{"formula": "BaY₃Ru", "case": "(001)-oriented slab, thickness ≈ 13 Å, indices referred to the ordered cell", "xc": "DFT (PBEsol)", "mean density of states in a window of roughly ±0.2 eV centred on EF [states/eV per atom]": 1.107}
{"formula": "hexagonal YNiSn", "sg": "P6̄2m, hexagonal", "case": "(101̄0) slab, 12.5-Å-thick slab", "xc": "DFT-LDA", "mean density of states in a window of roughly ±0.2 eV centred on EF [states/eV per atom]": 0.668}
{"formula": "ScZr7", "sg": "Immm", "case": "(100) surface, 7.8 Å film", "xc": "HSE06 hybrid DFT", "mean density of states in a window of roughly ±0.2 eV centred on EF [states/eV per atom]": 0.806}
{"formula": "L21 MnFe₂Ge", "case": "(110) slab, 4.0-Å-thick slab", "xc": "r2SCAN+SOC", "mean density of states in a window of roughly ±0.2 eV centred on EF [states/eV per atom]": 0.605, "maximum local spin moment [Bohr magnetons]": 3.981, "max. abs. orbital moment on a single atom [Bohr magnetons]": 0.046}
{"formula": "tetragonal V₃CoNi₂", "sg": "P4/mmm, tetragonal", "xc": "r2SCAN meta-GGA", "mean density of states in a window of roughly ±0.2 eV centred on EF [states/eV per atom]": 0.882}
{"formula": "cubic Y₃Al", "sg": "Pm3̄m, cubic", "case": "(111) slab, 10.9-Å-thick slab", "xc": "LDA (VWN)", "mean density of states in a window of roughly ±0.2 eV centred on EF [states/eV per atom]": 1.469}
{"formula": "orthorhombic Zr₂Ta₂MoC₅", "sg": "Imm2, orthorhombic", "case": "(010) slab, 9.0-Å-thick slab", "xc": "r2SCAN meta-GGA", "mean density of states in a window of roughly ±0.2 eV centred on EF [states/eV per atom]": 0.310}
{"formula": "IrNiGe2", "sg": "Pmc21", "case": "(110) surface, 9.1 Å film", "xc": "TASK", "mean density of states in a window of roughly ±0.2 eV centred on EF [states/eV per atom]": 0.417}
{"formula": "BaPdIn", "sg": "P-62m", "case": "(10-10) surface, 20.1 Å film", "xc": "DFT (PBEsol)", "mean density of states in a window of roughly ±0.2 eV centred on EF [states/eV per atom]": 0.633}
{"formula": "Nb2Mo", "sg": "I4/mmm", "xc": "SG4", "mean density of states in a window of roughly ±0.2 eV centred on EF [states/eV per atom]": 0.897, "average Fermi velocity [10⁵ m/s]": 5.437}
{"formula": "Fe5Pt", "sg": "R-3m", "case": "(11-20) surface, 5.8 Å film", "xc": "r2SCAN meta-GGA", "remark": "not the ground state", "mean density of states in a window of roughly ±0.2 eV centred on EF [states/eV per atom]": 0.750, "spin polarisation in the vicinity of the Fermi level [%]": -71.23, "maximum local spin moment [Bohr magnetons]": 3.292}
{"formula": "Ru2CuO6", "sg": "P42/mnm", "case": "(100) surface, 6.7 Å film", "xc": "DFT (PBEsol)", "mean density of states in a window of roughly ±0.2 eV centred on EF [states/eV per atom]": 0.687}